Simulation summary

Compound & Space group & System & lab value & Theory & Result \\
\hline
FLi(1 1 0) & #225 & 4.3 Å film & FLi (Fm-3m): electron affinity = 1 eV (nanostructure, 15 nm nanocrystalline film on Si(001), not epitaxial, (e) & HSE06@PBE & electron affinity (EA) 1.00 eV \\
tetragonal Si$_2$W(1 1 0) & - & 4.6 Å film & - & PBEsol & specific surface energy 2.50 J m⁻² \\
β-Li$_3$O$_4$P & #31 & manganese replacing lithium ($\mathrm{Mn_{Li}}$) (site 1 of 2), 16.7% Mn & - & HSE06 & total spin magnetic moment of the cell 4 μB \\
1T-HfSe$_2$ & #164 & atomically thin sheet, 4 layers & bulk HfSe2 (P-3m1): band gap = 1.13 eV & WC & theoretical band-gap energy 0.26 eV \\